{"compound": "orthorhombic Hf2Sb3Te", "space_group": "Pnnm", "method": "r²SCAN+rVV10", "volume [Å³ per atom]": 24.2}
{"compound": "cubic Ga7AlP8", "space_group": "F-43m", "method": "DFT-HSE06", "volume [Å³ per atom]": 20.4}
{"compound": "tetragonal HfTaN", "space_group": "P4/nmm", "method": "DFT-PBEsol", "volume [Å³ per atom]": 13.8}
{"compound": "K2Au7Cd12", "space_group": "P-6", "method": "DFT-r2SCAN", "volume [Å³ per atom]": 22.7}